{"compound": "Al2Zr3Te8Cl2", "space_group": "P-3m1, no. 164", "system": "element: Te", "method": "r2SCAN meta-GGA", "mean screening shift of the Te 3d5/2 core level [eV]": 0.75}
{"compound": "TlNiTiTe3", "space_group": "P21/m, no. 11", "method": "r2SCAN meta-GGA", "mean screening shift of the Te 3d5/2 core level [eV]": 0.40}
{"compound": "ScAl2Te4", "space_group": "R-3m", "system": "element: Te", "method": "r2SCAN meta-GGA", "mean screening shift of the Te 3d5/2 core level [eV]": 0.64}